First-principles data

Compound, Space group, Case, Theory, Remark, Hole mass (harmonic mean over directions) [m_e]
Li2MgI4, "Cmmm, no. 65", -, r2SCAN, doubtful: two programs disagree under PBEsol, 0.763
silver gallium sulfide, "P3m1, no. 156", uniaxial strain ∥ [11-20]: +1.5%, r2SCAN, doubtful, 0.571
C26H10N4Se4, P-1, on the lattice of C26H10N4S4, rVV10, doubtful: the gap is so narrow that the bands may be inverted, 1.422
YBO2Se, "Cmc2_1, no. 36", uniaxial strain ∥ [010]: +2.4%, PBEsol, doubtful, 0.658